Crystal, System, Method, Remark, Result
bare Si(001)-2×1 capped with three atomic layers of Ge, "reaction BH3(g) → BH2* + H* (dissociative adsorption) at the two atoms of one dimer (bare Ge and bare Ge), periodic surface cell, 2.36 nm²", transition-state theory on HSE06-D3(BJ)//r2SCAN+rVV10, r2SCAN+rVV10 missed its lab check on barriers, log10(k/s⁻¹) from the adsorbed state at 400 °C 12.2
"bare Si(100), with buckled dimers (p(2×2))", "etch step (*Si)2(*SiCl)SiCl → (*Si)2SiCl2 + *Si (Cl moving from its neighbour; once the site has reacted with 1 Cl2), 1.18 nm² cell", transition-state theory on HSE06-D3(BJ)//r2SCAN+rVV10, r2SCAN+rVV10 missed its lab check on barriers, "base-10 logarithm of the rate constant over the barrier, in s⁻¹, at 25 °C -17.9; base-10 logarithm of the rate constant over the barrier, in s⁻¹, at 250 °C -4.7; base-10 logarithm of the rate constant over the barrier, in s⁻¹, at 600 °C 2.4"
α-cristobalite SiO2(101) with 4.9 Q3 silanols (single Si-OH) per nm², "reaction O-H* + Si(nPr)Cl3 → O-Si(nPr)Cl2* + HCl (first ligand exchange), periodic surface cell, 1.63 nm²", transition-state theory on r2SCAN+rVV10, this method missed its lab check on barriers; a higher saddle may lie on the way, log10(k/s⁻¹) from the adsorbed state at 300 °C 4.1; log10(k/s⁻¹) from the adsorbed state at 400 °C 5.1